When trigonal HfMo₃N₄ (space group P3̄m1, No. 164) ((0001)-plane biaxial strain: -4.5%) is calculated with LDA+SOC, the density of states N(E) averaged over approximately E_F ± 0.2 eV is 0.347 states/eV per atom.
Experiment gives MnZn3 (α) an ordered moment of 2.5 μB (for Mn, neutron diffraction). We ran DFT-LDA on cubic MnZn₃ (space group Pm3̄m, No. 221) and found that its density of states N(E) averaged over approximately E_F ± 0.2 eV is 0.494 states/eV per atom, its mean Fermi velocity ⟨v_F⟩ is 4.029 10⁵ m/s, its spin polarisation of the electronic states near the Fermi level is 14.01 % and its largest single-site spin moment (m_max) is 1.941 Bohr magnetons.
When RbSrFe4As4 (space group C2/m) (on the lattice of KSrFe4As4) is calculated with rSCAN, the density of states N(E) averaged over approximately E_F ± 0.2 eV is 0.630 states/eV per atom, the spin polarisation of the electronic states near the Fermi level is -13.85 % and the largest single-site spin moment (m_max) is 2.279 Bohr magnetons.
When HfTiN2 (space group P4/nmm) is calculated with TPSS, the density of states N(E) averaged over approximately E_F ± 0.2 eV is 0.400 states/eV per atom.
When Co2NiCu (space group Imm2) (+1.2% shear strain between [100] and [010]) is calculated with DFT (PBEsol), the density of states N(E) averaged over approximately E_F ± 0.2 eV is 1.092 states/eV per atom, the mean Fermi velocity ⟨v_F⟩ is 2.563 10⁵ m/s, the spin polarisation of the electronic states near the Fermi level is -71.30 %, the largest single-site spin moment (m_max) is 1.627 Bohr magnetons, the strain-induced change in total energy is 0.339 meV atom⁻¹ and the shear component of the stress tensor is 0.856 GPa.
When rock-salt hafnium mononitride is calculated with DFT (r2SCAN), the density of states N(E) averaged over approximately E_F ± 0.2 eV is 0.289 states/eV per atom and the mean Fermi velocity ⟨v_F⟩ is 11.37 10⁵ m/s.
When trigonal HgTiNSb (space group P3m1, No. 156) is calculated with PBEsol+SOC (remark: doubtful), the density of states N(E) averaged over approximately E_F ± 0.2 eV is 0.145 states/eV per atom.
When monoclinic Sb₂AsPF (space group C2/m, No. 12) is calculated with PBE+D3(BJ), the density of states N(E) averaged over approximately E_F ± 0.2 eV is 0.165 states/eV per atom.
When orthorhombic Ag₃Cu₃SnBi (space group Pmm2, No. 25) is calculated with DFT (PBE), the density of states N(E) averaged over approximately E_F ± 0.2 eV is 0.279 states/eV per atom.
We ran DFT (PBE) on a nanosheet of NbWS₃Se and found that its density of states N(E) averaged over approximately E_F ± 0.2 eV is 0.523 states/eV per atom.
When LuAuGe (space group P63mc) (+1.5% uniaxial strain along [11-20], other dimensions held) is calculated with DFT (PBE) (remark: doubtful), the density of states N(E) averaged over approximately E_F ± 0.2 eV is 0.153 states/eV per atom.
We ran DFT (PBEsol) on a nanosheet of NbMoSe₂Te₂ and found that its density of states N(E) averaged over approximately E_F ± 0.2 eV is 0.473 states/eV per atom.